Calculations on the etch step (*O)3Hf(OH) + HF(g) + H2O(g) → (*O)3HfF + H2O(g) + H2O(g) (HF replacing OH, with H2O as the proton's relay; Hf in place of the reacting Si atom) on hydroxylated α-cristobalite SiO2(101) (4.9 OH/nm², single silanols) (A_cell = 1.63 nm²) with r2SCAN+rVV10 (remark: this method missed its lab check on barriers; a barrierless path may exist; the saddle may be that of another motion) yield an activation barrier (from an intermediate) of 0.71 eV, a relative TS energy (separated reactants = 0) of -1.57 eV, a backward barrier from a reaction intermediate of 0.70 eV and an effective barrier (largest energy rise from an earlier to a later state along the pathway, including desorption) of 1.80 eV.